crystal  space group  functional  highest Gamma-point phonon wavenumber of the calculated cell [cm^-1]  alloy formation enthalpy from the Cmcm parent compounds ZrSe5 and HfSe5 [meV per atom]
ZrHfSe10  Amm2  optB88-vdW  289.1  0.065